Simulation summary

When GeC in R3m (constrained to the SiC lattice) is calculated with LDA, the calculated lowest direct bandgap is 3.883 eV.
We ran r²SCAN on Pb7Se3Te4 in R-3m and found that its calculated lowest direct bandgap is 0.921 eV.
We ran LDA on ZrS2 in Pca21 and found that its calculated lowest direct bandgap is 1.077 eV.
We ran LAK on Ga2Al4P3Sb3 in P-4m2 and found that its calculated lowest direct bandgap is 1.108 eV.